Computed values

crystal & symmetry & system & functional & remark & γ_surf [J/m²] \\
\hline
RuPtP8F24 & R3m & (10-10) surface plane & r2SCAN+rVV10 & - & 0.11 \\
Ca2HgPb2SnAs2Se2 & R-3m & (0001) surface & r2SCAN+rVV10 & - & 0.26 \\
chalcopyrite AlCuS2 & - & (110) surface plane & r2SCAN+rVV10 & - & 0.78 \\
WSc2O6 & P321 & (10-11) surface plane & r²SCAN & - & 1.08 \\
orthorhombic PdSe2 & Pbca & (001) surface plane & r2SCAN+rVV10 & - & 0.24 \\
ZnIrCa & Cmcm & (001) surface plane & r²SCAN & - & 1.14 \\
Hf2NaNS2 & P-3m1 & (01-13) surface plane & r²SCAN & - & 0.83 \\
LiAl2TaW2N6 & Cmcm & (310) surface & r²SCAN & - & 2.67 \\
Ta7Hf9N24 & P2 & (110) surface plane & r²SCAN & - & 1.68 \\
AlHfAu2 & Fm-3m & (111) surface plane & PBEsol & - & 1.28 \\
Al4NiFe3 & P4/mmm & (113) surface plane & r²SCAN & - & 2.12 \\
Y6Hf12Ga4N9 & P-1 & (101) surface & r²SCAN & - & 2.04 \\
Ta4CdMgO12 & Cmmm & (010) surface plane & r²SCAN & - & 0.90 \\
PtBeBr6 & C2221 & (310) surface plane & r²SCAN & perhaps lowered by a distortion & 0.02 \\
Ga11ZnCd11Ag12GdTe36 & Cm & (010) surface plane & r2SCAN+rVV10 & - & 0.35 \\
Zn19SnC20N40 & P1 & (1-10) surface plane & r²SCAN & - & 0.36 \\
chalcopyrite BeGeAs2 & - & (110) surface plane & r²SCAN & - & 0.92 \\
Al4Re24Ta & I-43m & (100) surface plane & r²SCAN & - & 2.74 \\
YCaSbTe & P4/mmm & (001) surface plane & r2SCAN+rVV10 & - & 0.57 \\
RhTe & P63/mmc & (11-20) surface plane & r2SCAN+rVV10 & - & 0.69 \\
Y2Ce2O7 & Fd-3m & (111) surface plane & r2SCAN+rVV10 & may be polar & 1.00 \\
Ba3SiO & Pnma & (111) surface & r2SCAN+rVV10 & perhaps lowered by a distortion & 0.55 \\
Ba24SbN7F24 & Cm & (100) surface plane & r²SCAN & - & 0.27 \\
LaVO4 & I41/a & (118) surface & r²SCAN & perhaps lowered by a distortion & 0.83 \\
Ti2Si & Immm & (101) surface plane & r²SCAN & - & 1.83 \\
MnNi2Pt3 & P-3m1 & (0001) surface & r²SCAN & - & 1.40 \\
quaternary Heusler MnCoNiSn & F-43m & (331) surface & r²SCAN & - & 1.76 \\
Cu2SiSe3 & Cc & (100) surface plane & r²SCAN & may be polar & 0.51 \\
V5Si3 & I4/mcm & (110) surface & r²SCAN & - & 2.77 \\
Ta2Ti2Cu3O12 & Pn-3 & (310) surface plane & r2SCAN+U & may be polar & 1.47 \\
RhNi6Zr2 & C2/m & (20-1) surface plane & r²SCAN & - & 2.22 \\
W4ReB2P & I4/mcm & (102) surface & r²SCAN & - & 2.32 \\